First-principles data

DFT-r2SCAN run on RhAuIn4 (P4/mmm) finished: density of states at the Fermi level with spin-orbit coupling = 0.42 per eV per atom